First-principles data

CsRbFe2Se4 [C2]
functional: r²SCAN+rVV10
electron density of states mass: 4.6 m_e
effective density of conduction states at 300 K: 2.5e+20 per cm³
distance to the next conduction band of its spin: 0.02 eV
distance to the conduction bottom of the other spin: 0.00 eV
hole mass: 1.1 m_e
hole density of states mass: 1.2 m_e

monoclinic Ag2Rh3O8 [C2/m, #12]
functional: HSE
sizes of the largest moments within atomic spheres (Rh): 0.66 μB
sizes of the largest moments within atomic spheres (O): 0.36 μB

orthorhombic Y6CoTe2 [Amm2, #38]
functional: r²SCAN+rVV10
net magnetic moment: 0.00 μB/atom

Cs3Ge2I7 [I4/mmm]
functional: r²SCAN+rVV10
formation energy: -1.07 eV/atom

orthorhombic Ca3Ir2Ge3 [Cmcm, #63]
functional: r²SCAN
unscreened plasma energy of free electrons: 3.04 eV
least unscreened plasma energy over polarisations: 1.55 eV
lowest plasmon: 14.75 eV
plasmonic quality −ε1/ε2 at 633 nm: 0.02
sunlight absorbed by an opaque piece: 46 %
daylight through a 10 nm film: 36 %

PtS [P42/m]
functional: GW (G₀W₀@r²SCAN)
computed band gap: 0.92 eV
measured: PtS (P42/mmc): optical gap = 0.8 eV (298 K)

monoclinic K2Cr2TiS6 [C2/m, #12]
functional: r²SCAN
largest spin moment within a sphere: 2.73 μB

tetragonal TlNi2Se2 [I4/mmm, #139]
functional: r²SCAN
field gradient Vzz (Se): -7.49 ×10²¹ V/m²
field gradient's asymmetry (Se): 0.00